According to GGA-PBE, the (10-10) surface of TaVC2 (R-3m) (5.3 Å film) has a density of states within about 0.2 eV of the Fermi level of 0.491 states/eV per atom.
At the LDA level, the (110) surface of Sn$_4$Ni$_3$ (C2/m) (7.8 Å slab) shows a density of states within about 0.2 eV of the Fermi level of 0.679 states/eV per atom.
According to GGA-PBE, NiPtGe (Pmmn) has a density of states within about 0.2 eV of the Fermi level of 0.517 states/eV per atom.
According to r²SCAN, TiPtSi2 (Pmn21) has a density of states within about 0.2 eV of the Fermi level of 0.378 states/eV per atom.